DFT (r2SCAN) predicts that InMg (110) (I41/a, #88) has a surface energy σ of 0.51 J m-2.
DFT (r2SCAN) predicts that MoAg2K8S8 (201) (Cc, #9) has a surface energy σ of 0.22 J m-2.
DFT (r2SCAN) gives IrMn2 (103) (I4/mmm, #139) a surface energy σ of 2.10 J m-2.
DFT (r2SCAN) predicts that Nb2ScO6 (10-1) (P21/c, #14) has a surface energy σ of 0.97 J m-2.
r2SCAN+rVV10 gives the (401) surface of MgBeB4C4 (Cm) (remark: may be polar) a surface energy σ of 2.20 J m-2.
DFT (r2SCAN) predicts that Cs4Sb2IBr2Cl9 (110) (I-4m2, #119) (remark: may be polar) has a surface energy σ of 0.12 J m-2.
DFT (PBEsol) gives the (111) surface of Rh2Si (Fm-3m) a surface energy σ of 2.00 J m-2.
DFT (r2SCAN) gives the (001) surface of Mn6GeSi (P4/mmm) a surface energy σ of 1.78 J m-2.
DFT (r2SCAN) predicts that the (310) surface of β-B2O3 (Cmc21) has a surface energy σ of 0.82 J m-2. In experiments on B2O3 (phase not stated), the mean surface energy is 0.096 J/m² (solid).
DFT (r2SCAN) predicts that RaCN2 (312) (I4/mcm, #140) has a surface energy σ of 0.58 J m-2.
DFT (r2SCAN) predicts that the (111) surface of Mn2CoAl (F-43m) has a surface energy σ of 2.41 J m-2.
DFT (r2SCAN) predicts that the (001) surface plane of K2Mo2O7 (dipotassium dimolybdate) (C2/c, #15) (remark: perhaps lowered by a distortion) has a surface energy σ of 0.21 J m-2.